First-principles data

Formula & Space group & Method & Cell volume per atom [Å³ per atom] \\
\hline
KNa2SbS2Se2 & Fmm2 & PET-OMAD-S+D3(BJ) (machine-learned potential) & 24.0 \\